DFT results

Crystal & Space group & Theory & Result \\
\hline
MoCrIr2 & P4/mmm, tetragonal & r²SCAN & bare conduction-electron plasma energy E_p 5.66 eV; smallest principal value of unscreened ħω_p 4.78 eV; lowest plasmon energy 12.60 eV; solar absorptance of an opaque sample 34 %; visible light transmittance of a 10 nm film 11 %; width of the hyperbolic frequency range 0.00 eV \\
Sc2MnIn & P4/mmm, tetragonal & r²SCAN & bare conduction-electron plasma energy E_p 3.97 eV; smallest principal value of unscreened ħω_p 3.18 eV; lowest plasmon energy 13.14 eV; solar absorptance of an opaque sample 47 %; visible light transmittance of a 10 nm film 31 %; width of the hyperbolic frequency range 0.00 eV \\
HfZrNi & Fddd & r²SCAN & bare conduction-electron plasma energy E_p 2.61 eV; smallest principal value of unscreened ħω_p 2.51 eV; lowest plasmon energy 16.51 eV; localised surface plasmon Q factor (−ε_1/ε_2) for 633 nm light 0.26; solar absorptance of an opaque sample 35 %; visible light transmittance of a 10 nm film 20 % \\
Li2Pd2Cd2InSn & P-4m2, tetragonal & r²SCAN & bare conduction-electron plasma energy E_p 6.79 eV; smallest principal value of unscreened ħω_p 6.37 eV; lowest plasmon energy 11.45 eV; localised surface plasmon Q factor (−ε_1/ε_2) for 633 nm light 0.44; solar absorptance of an opaque sample 30 %; visible light transmittance of a 10 nm film 36 % \\
Sr2MgGa & Fm-3m, cubic & r²SCAN & bare conduction-electron plasma energy E_p 4.13 eV; lowest plasmon energy 10.21 eV; localised surface plasmon Q factor (−ε_1/ε_2) for 633 nm light 0.42; solar absorptance of an opaque sample 37 %; visible light transmittance of a 10 nm film 28 %; average interband contribution to Im(ε) in the 800–2500 nm range 24 \\
B2 RuAl & - & r²SCAN & bare conduction-electron plasma energy E_p 8.02 eV; localised surface plasmon Q factor (−ε_1/ε_2) for 633 nm light 1.7; solar absorptance of an opaque sample 30 %; visible light transmittance of a 10 nm film 67 %; average interband contribution to Im(ε) in the 800–2500 nm range 2.4 \\
YScMg4 & F-43m, cubic & r²SCAN & bare conduction-electron plasma energy E_p 3.90 eV; lowest plasmon energy 11.34 eV; localised surface plasmon Q factor (−ε_1/ε_2) for 633 nm light 0.07; solar absorptance of an opaque sample 36 %; visible light transmittance of a 10 nm film 34 %; average interband contribution to Im(ε) in the 800–2500 nm range 37 \\
La2Rh3AlSi4 & P-4m2, tetragonal & r²SCAN & bare conduction-electron plasma energy E_p 4.13 eV; smallest principal value of unscreened ħω_p 2.43 eV; lowest plasmon energy 15.71 eV; localised surface plasmon Q factor (−ε_1/ε_2) for 633 nm light 0.06; solar absorptance of an opaque sample 44 %; visible light transmittance of a 10 nm film 34 % \\